HfZrC2 (R-3m) by DFT (PBEsol) → N(E) within ~0.2 eV of E$_F$ 0.148 states/eV per atom
CuCoTi$_2$ (P2$_1$/m, monoclinic) by DFT (PBEsol) → N(E) within ~0.2 eV of E$_F$ 1.002 states/eV per atom
CsCl-type TiCo by vdW-DF2 → N(E) within ~0.2 eV of E$_F$ 0.927 states/eV per atom, mean Fermi speed 3.380 10⁵ m/s, spin polarization ratio near the Fermi energy 44.58 %, max. atomic spin moment m$_s$ 0.917 μB
cementite (iron carbide) (Pnma, orthorhombic), (100) slab, d$_{slab}$ = 12.5 Å by DFT (PBE) → N(E) within ~0.2 eV of E$_F$ 0.834 states/eV per atom, spin polarization ratio near the Fermi energy -30.23 %, max. atomic spin moment m$_s$ 2.557 μB
TiNbO4 (Cmmm), (100) surface, 6.6 Å film by DFT (r2SCAN) → N(E) within ~0.2 eV of E$_F$ 0.392 states/eV per atom
SnPbSe$_2$Te (R3m, rhombohedral), 2D sheet, 2 layers thick by rVV10 → N(E) within ~0.2 eV of E$_F$ 0.439 states/eV per atom
CuTi (P$\bar{6}$m2, hexagonal), (11$\bar{2}$0) slab, d$_{slab}$ = 6.6 Å by DFT (PBEsol) → N(E) within ~0.2 eV of E$_F$ 1.226 states/eV per atom
Cu$_3$Ni (Pmmm, orthorhombic), (110) slab, d$_{slab}$ = 6.2 Å by DFT (PBE) (remark: doubtful) → N(E) within ~0.2 eV of E$_F$ 0.495 states/eV per atom